Formula  Space group  System  Theory  Calculated Eg (direct) [eV]  measured
delafossite CuRhO2  -  -  PBE  1.020  -
3R-molybdenum diselenide  R3m, No. 160  under biaxial strain of -3% in the (0001) plane  HSE06@PBE  2.101  unstrained MoSe2 (P63/mmc): smallest direct gap 1.57 eV (300 K, A exciton transition energy, exciton binding not added)